Calculated properties

compound, space group, system, theory, result, experimental value
PdNiCu3, C2/c, on the lattice of PdAuCu3, r2SCAN+rVV10, "near-Fermi-level density of states (DOS, window half-width ≈ 0.2 eV) 0.693 states/eV per atom", -
Ru3Ni5, Cmmm, -, GGA-PBEsol, "near-Fermi-level density of states (DOS, window half-width ≈ 0.2 eV) 1.585 states/eV per atom", -
TaTi, P4/nmm, -3% biaxial strain in the (100) plane, GGA-PBEsol, "near-Fermi-level density of states (DOS, window half-width ≈ 0.2 eV) 1.820 states/eV per atom; mean Fermi speed 3.294 10⁵ m/s; strain energy 15.87 meV per atom; average of the two in-plane principal stresses (tension taken as positive) -4.080 GPa", -
WNb2S3Se3, P3m1, -, rev-vdW-DF2, "near-Fermi-level density of states (DOS, window half-width ≈ 0.2 eV) 0.541 states/eV per atom", -
ZnFeIr2, Fm-3m, -, GGA-PBEsol, "near-Fermi-level density of states (DOS, window half-width ≈ 0.2 eV) 0.518 states/eV per atom; mean Fermi speed 4.092 10⁵ m/s; DOS spin polarization near E_F 67.04 %; shear modulus (VRH average) 102.7 GPa; Hill Young's modulus E_H 272.0 GPa; C11 335.4 GPa", -
triiron aluminide, I4/mmm, -3% biaxial (001) strain at constant perpendicular cell length, r²SCAN, "near-Fermi-level density of states (DOS, window half-width ≈ 0.2 eV) 0.753 states/eV per atom; DOS spin polarization near E_F -47.60 %; maximum site-projected spin moment 2.458 Bohr magnetons", "unstrained Fe3Al (Fm-3m): ordered moment 2.14 μB (for Fe, Fe I site)"
double perovskite Sr2TiMoO6, Fm-3m, -, WC, "near-Fermi-level density of states (DOS, window half-width ≈ 0.2 eV) 0.315 states/eV per atom", -
CsHfI3, P6_3/mmc, -, rSCAN, "near-Fermi-level density of states (DOS, window half-width ≈ 0.2 eV) 0.545 states/eV per atom", -